{"compound": "LaRhIn5", "space_group": "P4/mmm", "system": "r2SCAN structure", "method": "LAK + Boltzmann transport with a constant mean free path", "remark": "the same calculation in r2SCAN missed its lab check", "apparent charge-carrier density from the modulus of the mean Hall constant at 295 K [×10²² cm⁻³]": 2.59, "Hall mobility per nanometre of carrier mean free path (T = 295 K) [cm²/(V s)]": 1.22}
{"compound": "Hf0.5Zr0.5O2 in the antipolar orthorhombic phase, space group Pbca (No. 61)", "system": "clamped to the polar phase's (001) plane at +2% biaxial strain, in its own lowest orientation, one quasi-random Hf16Zr16O64 cell", "method": "r²SCAN+rVV10", "remark": "not checked against measurements", "energy relative to the polar orthorhombic Pca2_1 film [meV per formula unit]": -23.2}
{"compound": "isolated H⁰–Kr⁰ atom pair", "system": "lowest electronic state found, head-on collision, by centre-of-mass energy", "method": "scalar-relativistic LDA", "remark": "not checked against measurements", "classical turning point at 1000 eV [angstrom]": 0.1728, "classical turning point at 3000 eV [angstrom]": 0.0903}
{"compound": "hydroxylated α-cristobalite SiO2(101) (4.9 OH/nm², single silanols)", "system": "etch step (*O)3Si(CH3) + HF(g) → (*O)3SiF + CH4(g) (HF replacing CH3), 1.63 nm² cell", "method": "HSE06-D3(BJ)//r²SCAN+rVV10 with a ωB97M-V cluster correction", "remark": "not checked against measurements", "ΔE_ads prior to reaction (< 0 when bound) [eV]": -0.60, "reaction energy from separated reactants to separated products [eV]": -1.35, "energy of the adsorbed products relative to the separated reactants [eV]": -1.43, "E_des of the gaseous product [eV]": 0.09}
{"compound": "(001)-oriented SrTiO3/BaZrO3 perovskite superlattice", "system": "1 and 1 cation planes in turn, stress-free, space group Pc, pseudocubic axes a ≤ b", "method": "DFT (LDA)", "remark": "the same calculation in PBEsol on the r2SCAN+rVV10 structure missed its lab check", "ion-clamped dielectric constant in the a direction": 5.22, "high-frequency dielectric constant along b": 5.22, "electronic (ion-clamped) permittivity along c": 5.44}
{"compound": "diamond cubic silicon", "space_group": "Fd-3m", "system": "complex formed by Sb at a substitutional site and the N interstitial (Sb(Si)–N(i)), charge +1, spin 1/2, about Cs symmetry, nucleus: Si with 4 Si at 2.36 to 2.37 Å, 9.54 Å from the atom with the most spin", "method": "hybrid DFT (HSE06)", "remark": "sensitive to the k-mesh; the isotropic part lacks core polarization", "smallest-magnitude principal value of the ²⁹Si hyperfine tensor [MHz]": -8.46, "middle principal silicon-29 HFC value by magnitude [MHz]": -8.92, "largest-magnitude principal value of the ²⁹Si hyperfine tensor [MHz]": -12.2}
{"compound": "CH2NCH2 adsorbed on the Al/Co-terminated CoAl(110) surface", "method": "rev-vdW-DF2", "net charge of the adsorbed species by Bader analysis [e]": -0.84, "ΔΦ upon adsorption (1 adsorbate per 0.91 nm²) [eV]": -0.52, "highest harmonic wavenumber of the adsorbate [cm^-1]": 3049}
{"compound": "AlN", "space_group": "P63mc", "system": "recoiling N atom, wurtzite structure, bonded to 4 Al, 192-atom cell at 0 K, kicked about 3° off [000-1], 3° from pointing at a bonded neighbour, on a line that passes 0.1 Å from the Al atom 1.9 Å ahead", "method": "r²SCAN molecular dynamics", "remark": "not checked against measurements; from the kinematics of one head-on collision with a free atom", "minimum incident Xe ion energy to transfer the threshold displacement energy (any surviving defect) [eV]": 321, "E_min of electrons to transfer Ed (any surviving defect) [keV]": 485}
{"compound": "a-GeO2", "system": "reaction Ge-O + HF → Ge-F + H-O of one molecule with one Ge-O bond, at one 1.73 Å bond picked for a low transition state, with the attacked Ge bonded to 4 O, and the leaving O to 2 Ge at an angle of 130° to the bond", "method": "transition-state theory on r²SCAN+rVV10", "remark": "not checked against measurements; a learned potential made the glass; other bonds change too; rough, as the saddle's unstable mode wasn't resolved; the attacked bond doesn't fully break; no tunnelling or back reaction", "log10 of the frequency factor in s⁻¹ at 25 °C, zero-point term included": 13.3, "log₁₀ of the elementary-step rate constant in s⁻¹ once the molecule has reached the bond, at 400 °C": 9.7, "log10 of the reaction rate per bond in s⁻¹ at 400 °C, in equilibrium with the gas at 1 bar": 7.1, "log10 of the frequency factor in s⁻¹ at 400 °C, zero-point term included": 12.8, "log₁₀ of the elementary-step rate constant in s⁻¹ once the molecule has reached the bond, at 900 °C": 10.8, "log10 of the reaction rate per bond in s⁻¹ at 900 °C, in equilibrium with the gas at 1 bar": 6.3}
{"compound": "e + BrF4 → F + BrF3+ + 2e (dissociative ionization, gas phase)", "method": "ωB97M-V//ωB97X-D3(BJ)", "remark": "not checked against measurements", "thermochemical threshold Eth(0 K) [eV]": 13.06}
{"compound": "O on N's site in a stack of amorphous HfO2 between TiN(111) electrodes with 5.2 more O per nm²", "system": "3.6 Å inside the electrode from interface 1, at a site bonded to 6 Ti, 8.6×10¹³ per cm²", "method": "LAK", "remark": "one site in one model", "net atomic charge of O from Bader analysis [e]": -1.47}
{"compound": "Si3Ge (P-4m2) with Ga on 6.25% of the Ge sites (7.5×10²⁰ cm⁻³)", "system": "ordered alloy, periodic array of neutral dopants, at the undoped r2SCAN lattice, no spin-orbit coupling", "method": "LAK on r²SCAN geometries", "remark": "not checked against measurements", "ratio of doped to pristine band group velocity at the Fermi level, with supercell folding corrected for": 0.99, "Fermi-surface spectral weight of the unfolded band [%]": 93, "relative Ga weight in the band's Fermi-surface states [%]": 5.3, "site-projected band weight at the Fermi surface (replaced atom, before doping) [%]": 2.1}
{"compound": "the gas-phase reaction Zn(NMe2)2 + NH3 → Zn(NH2)(NMe2) + HNMe2", "method": "CCSD(T)//PBE0-D3(BJ)", "remark": "not checked against measurements", "reaction enthalpy change, ΔH_rxn (298 K) [kJ/mol]": -2.8}
{"compound": "4H-SiC", "space_group": "P63mc", "system": "Sb migration by the vacancy mechanism, path: the lowest for long-range travel within one plane, on Si's site, paired with a vacancy of Si, charge +1", "method": "DFT (r2SCAN)", "remark": "a rival form or path lies close; the supercell may bias an open shell's anisotropy; not checked against measurements", "energy barrier to migration with the cell volume changed hydrostatically by -1.5% [eV]": 6.164, "energy barrier to migration with the cell volume changed hydrostatically by +1.5% [eV]": 5.683, "hopping barrier for (001) biaxial strain of -2% [eV]": 6.611, "hopping barrier for (001) biaxial strain of +2% [eV]": 5.281, "Em under [100] uniaxial stress at -1% strain (most favourable orientation) [eV]": 6.075, "Em under [100] uniaxial stress at +1% strain (most favourable orientation) [eV]": 5.835}
{"compound": "XeF2 adsorbed on bare NiSi(010), in the setting Pnma, whose b is the shortest axis", "system": "coverage 0.89 per nm², reacted: split into Xe (on Ni) and 2 × F (on Si), 2 Xe-F bonds opened", "method": "vdW-DF2", "remark": "not checked against measurements; the thin slab distorts; the surface is metastable, as it has a lower form", "adsorption energy with surface reaction, referenced to the gas-phase molecule (exothermic negative) [eV]": -7.27}
{"compound": "Cu3Ga surface alloy on Cu(100), confined to the top layer", "method": "DFT (PBEsol)", "remark": "the added element's arrangement is assumed", "WF [eV]": 4.6}